{"formula": "amorphous indium gallium zinc oxide with an atomic ratio of In:Ga:Zn = 1:3:6", "case": "Zn atom (bonded to 4 O; 3.42 Å from the defect) at an O vacancy holding one H (charge -1; as H on metal; the missing O was bonded to 2 Ga and 2 Zn; nearest metals Ga at 1.3 Å, Zn at 1.8 Å, Zn at 2.0 Å, Zn at 3.1 Å and Ga at 3.6 Å)", "xc": "r²SCAN", "remark": "such values missed their lab check; a learned potential made the glass; metals trap two of the electrons, and in HSE06 such forms are almost never as stable as charge +1; includes a lasting rearrangement of the glass", "quadrupole coupling C_Q of ⁶⁷Zn [MHz]": 25.8, "field-gradient asymmetry η": 0.33}